With TASK, we obtain for B19 MoIr (Pmma) (remark: not checked against measurements) a ballistic conductance per area (across the (001) plane) of 0.906 ×10¹⁵ S/m², a ballistic conductance per area (across the (100) plane) of 1.10 ×10¹⁵ S/m², a ballistic conductance per area (across the (010) plane) of 1.15 ×10¹⁵ S/m², a ballistic conductance per area (across the (110) plane) of 1.19 ×10¹⁵ S/m², a ballistic conductance per area (across the (101) plane) of 1.06 ×10¹⁵ S/m² and a ballistic conductance per area (across the (011) plane) of 1.12 ×10¹⁵ S/m². With transition-state theory on optB88-vdW//r²SCAN+rVV10, we obtain for the reaction [C5H6O2]H* + HfCp(NMe2)3 → [C5H6O2]Hf(C5H5)(NMe2)2* + HNMe2 (HfCp(NMe2)3 = (cyclopentadienyl)tris(dimethylamido)hafnium) at a full inhibitor layer of acetylacetone (enol) (bound by Hacac → C5H7O2* + ½ H2; 2.5 per nm²) on bare Ru(0001) surface (at a gas pressure of 10 Pa, in a 1.57 nm² simulation cell) (remark: not checked against measurements; with estimated vibrations) a log10 of the net rate per site in s⁻¹, ignoring competing reactions (150 °C) of -1.5, a log10 of the net rate per site in s⁻¹, ignoring competing reactions (250 °C) of -2.6 and a log10 of the net rate per site in s⁻¹, ignoring competing reactions (350 °C) of -3.3. With HSE06-D3(BJ)//r²SCAN+rVV10, we obtain for the etch step (*N)2(*NH)Si(SH) + H2O(g) → (*N)2(*NH)Si(OH) + H2S(g) (H2O replacing SH) on β-Si3N4(0001) with 6.0 NH2 and 6.0 NH per nm² (1.50 nm² cell) (remark: not checked against measurements) an adsorption energy before reaction (negative if bound) of -0.40 eV, a reaction energy (from the separated reactants to the separated products) of -0.50 eV, a reaction energy (from the separated reactants to the adsorbed products, before desorption) of -0.90 eV and a desorption energy of the gaseous product of 0.39 eV. With rev-vdW-DF2, we obtain for an ordered monolayer of the thiol C12H10S (R-SH → RS* + H*, R = biphenyl-4-yl, H* on a surface anion) on bare m-HfO2(001) surface (areal density 2.53 nm⁻², 2-molecule supercell) (remark: this kind of calculation missed its lab check; includes a rearrangement of the surface) a monolayer thickness (from the uncoated surface's top atom to the molecules', not counting H) of 6.2 Å. With optB88-vdW//r²SCAN+rVV10, we obtain for the reaction O-H* + AlMe3 → O-AlMe2* + CH4 (AlMe3 = trimethylaluminium) at a full inhibitor layer of bis(dimethylamino)dimethylsilane (bound by SiMe2(NMe2)2 + H* → SiC4H12N* + C2H7N; 2.1 per nm²) on a-SiO2 slab with 4.1 surface OH per nm² (1.45 nm² surface unit cell) (remark: not checked against measurements; one patch of a glass that a learned potential made; the slab has a lower form) a transition-state energy (relative to the separated reactants) of -0.05 eV, an activation barrier (from the adsorbed state) of 1.21 eV, a shift of the transition-state energy by the inhibitor (inhibited less uninhibited surface, each at its best site) of 0.89 eV, a reaction energy (from the separated reactants to the adsorbed products) of -1.73 eV and a reaction energy (from the separated reactants to the separated products) of -1.79 eV. Calculations on the reaction C2H5O* → C2H4 + O* + H* at a full inhibitor layer of ethanol (bound by EtOH + OH* → C2H5O* + H2O; 4.5 per nm²) on m-ZrO2(-111) hydroxylated with 4.5 bridging OH nm⁻² (1.33 nm² surface unit cell) with transition-state theory on ωB97M-V//r²SCAN+rVV10 (remark: r2SCAN+rVV10 missed its lab check on layers' densities and losses) yield a Arrhenius activation energy of the forward reaction (250 °C) of 1.73 eV, a log10 of the rate constant of the forward reaction in s⁻¹ (250 °C) of -3.8, a log10 of the reverse rate constant in s⁻¹ (250 °C) of 3.6, a Arrhenius activation energy of desorption of the gaseous product (250 °C) of 0.31 eV and a log10 of the rate constant of desorption of the gaseous product in s⁻¹ (250 °C) of 12.6. Calculations on the gas-phase ion-pair formation e⁻ + GaH(NMe2) → GaH⁺ + NMe2⁻ + e⁻ with B2GP-PLYP-D3(BJ)//ωB97X-D3(BJ) (remark: not checked against measurements) yield a thermochemical threshold energy at 0 K of 9.63 eV. Calculations on a shorted capacitor of polar (Pca21) Hf0.5Zr0.5O2 (001) between W(110) electrodes (8 cation planes thick, ordered alloy, bcc W strained to fit the film, abrupt single-domain model, polarization counted from cubic fluorite, with Nb in place of all the outermost cations and 1/2 O added for each outermost cation at its top interface, polarized toward the top interface) with PBEsol on r²SCAN+rVV10 geometries (remark: not checked against measurements) yield a shift of the top interface's electron barrier from the stoichiometric interface's of -0.32 eV. With LAK on r²SCAN geometries, we obtain for an O atom (bonded to 2 In, 1 Ga and 1 Zn; 3.44 Å from the defect) at interstitial H (charge -1; as a hydroxyl; nearest metals Ga at 2.3 Å, Zn at 2.6 Å, Ga at 2.7 Å, Ga at 3.0 Å and In at 3.6 Å) in amorphous InGaZnO4 of low density (5.24 g/cm³) (remark: such values missed their lab check; a learned potential made the glass; metals trap two of the electrons, and in HSE06 such forms are almost never as stable as charge +1) a quadrupole coupling C_Q of ¹⁷O of -2.30 MHz. Calculations on H overlayer of adatoms on Al-terminated Al3Ta(110) (1.4 nm² surface supercell) with rev-vdW-DF2 (remark: not checked against measurements; lies above a mixture of thinner and denser layers in rev-vdW-DF2) yield a mean formation energy per adsorbate (4.3 per nm², against H2(g)) of -0.11 eV. Calculations on Bi4 cluster on Cu(100) (most stable structure located, not reacted with the substrate) with DFT (PBEsol) (remark: the same calculation in r2SCAN+rVV10 missed its lab check) yield a binding energy per atom against isolated adatoms (positive if bound) of 0.15 eV, an energy to detach one atom as an isolated adatom of 0.32 eV, a binding energy per atom against free atoms (positive if bound) of 3.82 eV and an energy to split into adsorbed clusters of 2 and 2 atoms of 0.15 eV. With r2SCAN meta-GGA, we obtain for a Zn atom (bonded to 4 O; 3.24 Å from the defect) at an O vacancy (charge +2; the missing O was bonded to 4 In; nearest metals In at 1.7 Å, In at 2.1 Å, In at 2.3 Å, In at 2.5 Å and Zn at 3.2 Å) in a-InGaZnO (In:Ga:Zn = 5:1:6) (remark: such values missed their lab check; a learned potential made the glass; includes a lasting rearrangement of the glass) a quadrupole coupling C_Q of ⁶⁷Zn of 43.1 MHz and a field-gradient asymmetry η of 0.40.